formula; space group; case; method; calculated minimum direct energy gap [eV]
2H delafossite copper indium oxide; -; -; rVV10; 0.575
ScInN2; P4/mmm; -0.75% uniaxial strain along [001]; GW (G0W0@LDA); 1.782
ordered CaTi₀.₅Zr₀.₅O₃; P4/mmm; at 8 GPa; HSE; 4.134
ordered Mg₀.₇₅Hg₀.₂₅O; Cmmm; -2.25% biaxial strain in the (100) plane; GW (G0W0@PBEsol); 2.382
AlInCdO₄; R3m; at 5 GPa; GGA-PBE; 1.139
Sr2ZrSnO6; Fm-3m; -; WC; 4.080
SnGe₂N₄; R3m; -; HSE06@PBE; 2.156
ordered Mg₀.₅Cd₀.₅GaAlO₄; Imm2; -; GGA-PBEsol; 2.792